DFT results

Calculations on Al4PAs3 [R3m] (+1.5% biaxial strain in the (0001) plane) with LDA yield a volume of 22.2 Å³/atom. When unstrained FeF2 (P42/mnm) is measured, the ordered moment is 4 μB (for Fe, 23 K). Calculations on FeF2 (iron(II) fluoride) [P42/mnm, tetragonal] (fixed CoF2 cell) with HSE06 yield a largest spin moment on one atom of 3.738 μB. With PET-MAD-S 1.6 (machine-learned potential), we obtain for PbZnSe2 [R3m, rhombohedral] (1.5 GPa) a volume of 28.8 Å³/atom. Calculations on Mg3Cd3Zn2S8 [C2/m] (at 1.5 GPa) with PBE yield a longest distance from Zn to its first shell of neighbours of 2.610 Å and a change in volume of -1.891 %. With PET-OMat-S (machine-learned potential), we obtain for Nb3Mo3Al2 [R32, rhombohedral] ((0001) plane strained biaxially by -1%) an energy relative to the unstrained cell of 2.631 meV/atom and a mean in-plane stress, positive in tension of -2.613 GPa. With SevenNet-0 (machine-learned potential), we obtain for Sn3Si3N8 [C2, monoclinic] a bulk modulus of 153 GPa. Calculations on SiGe [P21/m, monoclinic] ((001) plane strained biaxially by +2%, remaining dimensions unchanged) with r2SCAN yield a calculated smallest direct gap of 0.784 eV. With LDA, we obtain for SnGe7S8 [Cm, monoclinic] (remark: doubtful: it includes the strain energy of another functional's geometry) a formation energy of -0.35 eV/atom. With PBE, we obtain for MgCd2ZnTe4 [Cm, monoclinic] ((001) plane strained biaxially by -2%) a volume of 33.5 Å³/atom. With rSCAN, we obtain for WCoSi [Amm2, orthorhombic] a density of states within about 0.4 eV of the Fermi level of 0.550 states/eV per atom. With PET-OMat-S (machine-learned potential), we obtain for RbSr3AsSe2 [P4/mmm, tetragonal] a formation energy of -1.29 eV/atom. Calculations on Sn4S5SeTe2 [Cm, monoclinic] with r2SCAN (remark: doubtful: the average over energy may be far from the value at the Fermi level itself, and can even change the other way) yield a density of states within about 0.4 eV of the Fermi level of 0.151 states/eV per atom. Experiment gives YFeO3 (perovskite, Pnma) a density of 5.667 g/cm³ (from unit-cell volume). Calculations on YFeO3 (yttrium orthoferrite) [Pm-3m, cubic] with PBE yield a density of 5.956 g/cm³, a mean distance to the nearest neighbour of 2.043 Å, a lattice constant a of 3.774 Å and a mean distance from the Fe site to its 6 nearest neighbours of 1.887 Å. With LDA, we obtain for PtMoS2Te2 [P3m1, trigonal] a volume of 20.2 Å³/atom. Calculations on MoSeTe [R3m] with optB88-vdW yield a volume of 23.6 Å³/atom. With PBE, we obtain for InAl2P3 [P3m1, trigonal] (uniaxial strain ε = -1% along [1-100]) a lowest optical phonon at the zone centre (negative if imaginary) of 64.87 cm⁻¹, a mean electronic relative permittivity of 8.917 and a long-wavelength refractive index (mean over directions) of 2.986.